Within r2SCAN+rVV10, hexagonal cesium arsenide CsAs (P-62m) is found to have an electron band mass of 1.20 mₑ. Within r2SCAN+rVV10, Rb2RaBr4 (I-42d) is found to have an electron band mass of 0.32 mₑ. Within r²SCAN, cubic calcium scandium oxide CaSc2O4 (Fd-3m) is found to have an electron band mass of 0.93 mₑ. Within r²SCAN, olivine-type NaLuGeO4 is found to have an electron band mass of 0.43 mₑ.